Calculated properties

## Au6Cu5Hf (Immm)
r2SCAN results
average interband ε₂ between 800 and 2500 nm: 45

## Sc3CrAl3Si2 (P-62m)
r2SCAN results
principal EFG component V_zz at the Si site: -1.71 ×10²¹ V/m²
EFG asymmetry parameter η at the Si site: 0.05

## C2H12CuN8O8 (C2/c)
r2SCAN+rVV10 results
principal EFG component V_zz at the Cu site: -6.70 ×10²¹ V/m²
EFG asymmetry parameter η at the Cu site: 0.01
Cu quadrupolar coupling magnitude: 35.6 MHz
highest Cu NQR frequency: 17.8 MHz
principal EFG component V_zz at the C site: -4.20 ×10²¹ V/m²
EFG asymmetry parameter η at the C site: 0.55

## Rh5MnSc4 (P4/mmm)
r2SCAN results
real part ε_1 of the complex permittivity for 633 nm light: -5.9
absorptive part ε_2 of the complex permittivity for 633 nm light: 12

## SnGeSe3 (P-31m)
r2SCAN+rVV10 results
bulk elastic modulus: 31 GPa

## ZnCuMgY (F-43m)
r2SCAN results
unscreened Drude plasma frequency ħω_p: 5.00 eV
energy of the lowest plasmon mode: 12.63 eV
plasmonic quality factor −ε_1/ε_2 at 633 nm: 0.72
fraction of incident sunlight absorbed by an opaque specimen: 41 %
daylight transmittance of a 10 nm film: 53 %
average interband ε₂ between 800 and 2500 nm: 31

## IrRuZrMg (F-43m)
r2SCAN results
bulk elastic modulus: 178 GPa

## CaLa2NbO6 (R-3)
r2SCAN results
effective valence band density of states (300 K): 1.3e+20 cm^-3

## HfTh2Ca3P6 (C2/m)
r2SCAN results
first-neighbor distance r(Hf–P): 2.71 Å
first-neighbor distance r(Th–P): 2.88 Å
first-neighbor distance r(Ca–P): 2.91 Å

## C9H11Cl3N2O3 (P-1)
r2SCAN+rVV10 results
first-neighbor distance r(C–Cl): 1.78 Å

## Ag4Zn3In (Immm)
r2SCAN results
silver 4d occupation number per atom: 9.9
E_F-referenced center of mass of the occupied Ag 4d partial DOS: -5.30 eV
zinc 3d occupation number per atom: 10
E_F-referenced center of mass of the occupied Zn 3d partial DOS: -7.89 eV
indium 5s occupation number per atom: 1.4
E_F-referenced center of mass of the occupied In 5s partial DOS: -5.99 eV

## VNiPd2 (I4/mmm)
r2SCAN results
vanadium 3d occupation number per atom: 3.8
E_F-referenced center of mass of the occupied V 3d partial DOS: -2.02 eV
nickel 3d occupation number per atom: 8.8
E_F-referenced center of mass of the occupied Ni 3d partial DOS: -1.49 eV
palladium 4d occupation number per atom: 9.2
E_F-referenced center of mass of the occupied Pd 4d partial DOS: -3.59 eV